Simulation summary

ZnInGaO₄ (space group R3m, rhombohedral), B at an interstitial site (Bᵢ), ordered approximant, +3 charged defect, excl. free-carrier scattering, directional avg. | PBEsol (partly with r2SCAN force constants) + T-matrix and Boltzmann transport (remark: the same calculation in r2SCAN missed its lab check on dopants that give free carriers; the defect's scattering is probably a little low; the real, disordered material conducts heat much less well) | phonon thermal conductivity at room temperature and a defect density of 1 × 10¹⁷ cm⁻³ 22.7 W/m·K | κ_lat(300 K) at a defect concentration of 1×10¹⁸ cm⁻³ 22.4 W/m·K | phonon contribution to the thermal conductivity at room temperature with 1 × 10¹⁹ defects per cm³ 20.1 W/m·K | lattice contribution to the thermal conductivity at room temperature with 1 × 10²⁰ defects per cm³ 12.8 W/m·K
beta-Ga2O3 (space group C2/m), Nb on Ga's site, octahedral Ga site, charge +1, 1 unpaired electron, no free-carrier scattering, 1e20 defects/cm³, averaged over directions | PBEsol (partly with r2SCAN force constants) + T-matrix and Boltzmann transport (remark: the same calculation in r2SCAN missed its lab check on dopants that give free carriers; the defect's scattering is probably a little low; leaves out scattering by the defect's spin or reorientation) | κL (300 K, boundary MFP 20 nm) 5.42 W/m·K | κL (300 K, boundary MFP 100 nm) 8.62 W/m·K | κL (300 K, boundary MFP 1000 nm) 12.9 W/m·K